DFT results

a-In-Ga-Zn-O (In:Ga:Zn = 1:3:2) containing an H_i defect (Δμ = 0 relative to ½H₂, E_F = CBM, sample 2 with 168 atoms) was studied in HSE06 (relaxed in HSE06) (remark: a learned potential made the glass; not checked against measurements), where its formation energy at the most stable site (charge +1) equals -0.67 eV and its formation energy at the most stable site (charge -1, counting only the hydride at -1) equals 0.52 eV.

Within HISS, interstitial hydrogen in amorphous gallium zinc oxide (Ga:Zn = 2:1) (Δμ = 0 relative to ½H₂, E_F = CBM, sample 4 with 168 atoms) (remark: a learned potential made the glass; not checked against measurements) is found to have a formation energy at the most stable site (charge +1) of -0.11 eV and a formation energy at the most stable site (charge -1, counting only the hydride at -1) of -0.28 eV.

Within DD-PBE0, an O vacancy in amorphous InGaZnO4 of low density (5.24 g/cm³) (168-atom sample no. 8, Fermi level at the conduction band minimum, against ½O2) (remark: a learned potential made the glass; not checked against measurements) is found to have a formation energy at the most stable site (charge +2) of 3.73 eV.

interstitial hydrogen in amorphous gallium zinc oxide (Ga:Zn = 1:5) (Δμ = 0 relative to ½H₂, E_F = CBM, sample 5 with 150 atoms) was studied in HISS (remark: a learned potential made the glass; not checked against measurements), where its formation energy at the most stable site (charge +1) equals -0.49 eV and its formation energy at the most stable site (charge -1, counting only the hydride at -1) equals 0.15 eV.

Within DD-PBE0, a-In-Ga-Zn-O (In:Ga:Zn = 2:1:1) containing an H_i defect (Δμ = 0 relative to ½H₂, E_F = CBM, sample 6 with 171 atoms) (remark: a learned potential made the glass; not checked against measurements) is found to have a formation energy at the most stable site (charge +1) of -0.81 eV, a formation energy at the most stable site (charge -1, counting only the hydride at -1) of 0.74 eV and a formation energy at the most stable site (charge -1, as a hydroxyl beside two trapped electrons) of 0.51 eV.

Within HISS, interstitial hydrogen in amorphous indium zinc oxide (In:Zn = 1:2) (Δμ = 0 relative to ½H₂, E_F = CBM, sample 6 with 156 atoms) (remark: a learned potential made the glass; not checked against measurements) is found to have a formation energy at the most stable site (charge +1) of -0.88 eV and a formation energy at the most stable site (charge -1, counting only the hydride at -1) of 0.30 eV.

a-In-Ga-Zn-O (In:Ga:Zn = 4:1:1) containing an H_i defect (Δμ = 0 relative to ½H₂, E_F = CBM, sample 7 with 174 atoms) was studied in hybrid DFT (HSE06) (remark: a learned potential made the glass; not checked against measurements), where its formation energy at the most stable site (charge -1, counting only the hydride at -1) equals 0.60 eV.

V_O in amorphous In-Ga-Zn-O (In:Ga:Zn = 3:2:1 at. ratio) (Δμ = 0 relative to ½O₂, E_F = CBM, sample 5 with 174 atoms) was studied in DD-PBE0 (remark: a learned potential made the glass; not checked against measurements), where its formation energy at the most stable site (charge +2) equals 2.98 eV and its formation energy at the most stable site (charge 0) equals 2.40 eV.

interstitial hydrogen in amorphous indium gallium oxide (In:Ga = 1:2) (Δμ = 0 relative to ½H₂, E_F = CBM, sample 1 with 180 atoms) was studied in HISS (remark: a learned potential made the glass; not checked against measurements), where its formation energy at the most stable site (charge +1) equals -0.53 eV and its formation energy at the most stable site (charge -1, counting only the hydride at -1) equals 0.08 eV.

Within hybrid DFT (HSE06), interstitial hydrogen in amorphous indium zinc oxide (In:Zn = 1:1) (Δμ = 0 relative to ½H₂, E_F = CBM, sample 2 with 162 atoms) (remark: a learned potential made the glass; not checked against measurements; the trap may ionise in a larger cell; includes a lasting rearrangement of the glass) is found to have a formation energy at the most stable site (charge -1, as a hydroxyl beside two trapped electrons) of 0.02 eV.

Within DFT (r2SCAN), interstitial H in amorphous In-Zn oxide (In:Zn = 2:1) (168-atom sample no. 3, Fermi level at the conduction band minimum, against ½H2) (remark: a learned potential made the glass; not checked against measurements) is found to have a formation energy at the most stable site (charge +1) of -1.97 eV, a formation energy at the most stable site (charge -1, counting only the hydride at -1) of 0.96 eV and a formation energy at the most stable site (charge -1, as a hydroxyl beside two trapped electrons) of -0.01 eV.

Within HSE06 (relaxed in HSE06), interstitial hydrogen in amorphous indium tungsten oxide (In:W = 14:1) (Δμ = 0 relative to ½H₂, E_F = CBM, sample 1 with 156 atoms) (remark: a learned potential made the glass; not checked against measurements; includes a lasting rearrangement of the glass) is found to have a formation energy at the most stable site (charge -1, as a hydroxyl beside two trapped electrons) of 0.42 eV.